Simulation summary

Formula  Symmetry  Method  Result
ZrPt6Sn  Fm-3m  r2SCAN  total magnetic moment per atom 0.0 μB/atom
ZrNb2Cl6  P-1  r2SCAN+rVV10  cell volume per atom 22 Å3/atom